When CuWS4 (No. 13) is calculated with r²SCAN, the computed bandgap energy is 0.0 eV.
We ran M06-HF on RbK4CuSb2 (No. 166) and found that its computed bandgap energy is 5.2 eV.
When MoSn2S2Se4 (No. 156) is calculated with LDA, the computed bandgap energy is 0.0 eV.
When UCoSn5 (No. 123) is calculated with HSEsol, the computed bandgap energy is 0.0 eV.
When TlCrO2Cl2 (No. 25) (opposite spins on successive (100) layers) is calculated with HSE, the computed bandgap energy is 2.8 eV.
When Y3ScO6 (No. 146) (-1.6% strain applied along the [0001] axis) is calculated with revM11, the computed bandgap energy is 11.5 eV.
When FeCo2Te4 (No. 12) is calculated with HSE, the computed bandgap energy is 0.0 eV.
We ran WC on KAgO2 (No. 47) ((001) biaxial strain, ε = -2%) and found that its computed bandgap energy is 0.8 eV.
We ran HSE on Fe5Ni4Si3 (No. 44) (ordered Imm2 structure with 50% unlike-atom pairs) and found that its computed bandgap energy is 0.0 eV.
We ran HSE on FeMn2Si2 (No. 71) (lattice fixed to that of FeTi2Si2) and found that its computed bandgap energy is 0.0 eV.
We ran GGA-PBEsol on LuY2Fe9 (No. 166) and found that its computed bandgap energy is 0.0 eV.
We ran PBEsol+DMFT on Ti6W5Al (Immm) (+1.5% uniaxial strain along [100]) and found that its computed bandgap energy is 0.0 eV.
We ran B3PW91 on CTe2 (carbon ditelluride) (No. 136) (at 0.5 GPa) and found that its computed bandgap energy is 1.8 eV.
We ran OFR2 on Ag2Au6GaSb (No. 5) and found that its computed bandgap energy is 0.0 eV.
When Ti5Ga3 (No. 65) is calculated with HSE, the computed bandgap energy is 0.0 eV.
We ran GGA-PBEsol on MgAg2Zn6 (No. 12) and found that its computed bandgap energy is 0.0 eV.